RhReSb2Te2 (space group P21, No. 4) by r2SCAN => calculated band gap 0.35 eV
AlPS4 (space group P-42c, No. 112) by r²SCAN+rVV10 => net spin moment 0.00 Bohr magnetons per atom
RaHgO2 (space group R-3m, No. 166) by r²SCAN+rVV10 => formation enthalpy -1.70 eV per atom
SrCdSn2O6 (space group R3, No. 146) by HSE06 => calculated minimum direct band gap 3.38 eV